Calculations on the (Zn_Si–Ge_Si) defect complex in c-Si (net magnetization 1 μB (q = -1), 0 μB (q = -2)) with DD-r2SCAN yield an ε(-1/-2) − E_v of 0.67 eV and an E_c − ε(-1/-2) of 0.48 eV.

With DD-r2SCAN, we obtain for In_Hf in o-HfO2 (space group Pca2_1, no. 29) (net magnetization 0 μB (q = -1), 1 μB (q = -2)) (remark: one charge is never the lowest (negative U); the host itself traps this carrier about as well) an ε(-1/-2) − E_v of 6.58 eV and an E_c − ε(-1/-2) of 0.29 eV.

With DD-r2SCAN, we obtain for the (V_Ga–Zr_Ga) defect complex in monoclinic Ga2O3 (most stable geometry for each charge state) (remark: its two charges lie on unlike sites or axes; not checked against measurements) an ε(0/-2) − E_v of 2.74 eV, a dε(0/-2)/dP, referenced to the VBM of 13 meV/GPa and a pressure coefficient of the (0/-2) transition level relative to the conduction band, as depth below the CBM of 32 meV/GPa.

With G0W0 from r2SCAN + r2SCAN relaxation energies, we obtain for Si_i in ordered In0.25Al0.75P (space group P-43m, no. 215) (alloy with an ordered atomic arrangement) (remark: a lower state may be missing; the guest may have taken a host atom's site; a charge may not be stable; the host's gap may be too narrow; not converged with the cell's size; not checked against measurements) an ε(0/-1) − E_v of 2.56 eV.

Calculations on the (Zr_Al–Y_Al) defect complex in α-Al2O3 (most stable geometry for each charge state) with DD-r2SCAN (remark: its two charges lie on unlike sites or axes; not checked against measurements) yield an ε(0/-1) − E_v of 8.16 eV, a dε(0/-1)/dP, referenced to the VBM of 21 meV/GPa and a pressure coefficient of the (0/-1) transition level relative to the conduction band, as depth below the CBM of 29 meV/GPa.

Calculations on Au_Zn in zinc blende ZnSe (space group F-43m, no. 216) (most stable geometry for each charge state) with hybrid DFT (HSE06) (remark: not checked against measurements) yield an ε(0/-1) − E_v of 0.71 eV, a dε(0/-1)/dP, referenced to the VBM of 2 meV/GPa and a pressure coefficient of the (0/-1) transition level relative to the conduction band, as depth below the CBM of 70 meV/GPa. In the lab, ZnSe (F-43m) shows a defect level above the valence band of 550 meV (for Au, acceptor).

Calculations on Au_Ti in tetragonal SrTiO3 (space group I4/mcm, no. 140) (net magnetization 1 μB (q = 0), 0 μB (q = -1)) with hybrid DFT (HSE06) (remark: one charge is never the lowest (negative U); depends on the cell's size; may include a distortion of the host itself) yield an ε(0/-1) − E_v of 1.78 eV and an E_c − ε(0/-1) of 1.58 eV.

With DD-RSH-CAM, we obtain for F_i in ZrSiO4 (space group I4_1/amd, no. 141) (remark: a lower state may be missing; this method missed its lab check) an ε(+1/-1) − E_v of 3.38 eV and an E_c − ε(+1/-1) of 4.62 eV.

Calculations on the (Si_Ge–Al_Ge) defect complex in rutile GeO2 (most stable geometry for each charge state) with hybrid DFT (HSE06) (remark: its two charges lie on unlike sites or axes; not checked against measurements) yield an ε(0/-1) − E_v of 0.39 eV, a dε(0/-1)/dP, referenced to the VBM of -5 meV/GPa and a pressure coefficient of the (0/-1) transition level relative to the conduction band, as depth below the CBM of 58 meV/GPa.

With rev-vdW-DF2, we obtain for B-site Co substitutional in a freestanding hexagonal BN sheet (remark: such values missed their lab check) an ε(+1/0) − E_v of -0.40 eV, a position of the +1/0 defect transition level relative to E_vac of -6.38 eV, an ε(0/-1) − E_v of 3.47 eV and a position of the 0/-1 defect transition level relative to E_vac of -2.50 eV.

Calculations on the (S_O–Li_Zn) defect complex in wurtzite ZnO (most stable geometry for each charge state) with DFT (r2SCAN) (remark: its two charges lie on unlike sites or axes; one charge would lose its carrier to a band; not checked against measurements) yield an ε(+1/-1) − E_v of -0.02 eV, a dε(+1/-1)/dP, referenced to the VBM of -12 meV/GPa and a pressure coefficient of the (+1/-1) transition level relative to the conduction band, as depth below the CBM of 23 meV/GPa.

Calculations on an interstitial Ti atom in amorphous hydrogenated silicon nitride, a-SiN:H, containing 20 at.% H (ground-state site in each structural model, averaged over models) with PBEsol on r2SCAN geometries (remark: not checked against measurements; the glass is a bond-switching model) yield an ε(+3/+2) − E_v of 0.26 eV and an ε(+2/+1) − E_v of 0.87 eV.

With DD-RSH-CAM, we obtain for Ta_Mg in ordered Mg0.75Cd0.25Te (space group P-43m, no. 215) (alloy with an ordered atomic arrangement) (remark: spin-orbit coupling matters here, and is left out; less sure for a partly filled d or f shell) an ε(0/-1) − E_v of 3.17 eV and an E_c − ε(0/-1) of 0.19 eV.

With DFT (r2SCAN), we obtain for O on N's site next to Ti on Al's site in wurtzite AlN (space group P63mc) (in its lowest form at each charge) (remark: not checked against measurements) an ε(0/-1) − E_v of 4.61 eV, a dε(0/-1)/dP, referenced to the VBM of 11 meV/GPa and a pressure coefficient of the (0/-1) transition level relative to the conduction band, as depth below the CBM of 31 meV/GPa.

With DD-r2SCAN, we obtain for Ir_Zr in monoclinic ZrO2 (space group P2_1/c, no. 14) (net magnetization 1 μB (q = -4), 0 μB (q = -5)) (remark: it has rearranged away from the named sites; one charge is never the lowest (negative U)) an ε(-4/-5) − E_v of 4.83 eV and an E_c − ε(-4/-5) of 1.18 eV.

With DFT (r2SCAN), we obtain for a vanadium dopant on a Si site in sinoite (Si2N2O) (net magnetization 2 μB (q = -1), 3 μB (q = -2)) (remark: one charge would lose its carrier to a band; this method missed its lab check) an ε(-1/-2) − E_v of 5.65 eV and an E_c − ε(-1/-2) of -0.02 eV.